Simulation summary

* InScO3 (space group P63/mmc): MACE-MPA-0 (machine-learned potential) enthalpy of formation -2.66 eV atom⁻¹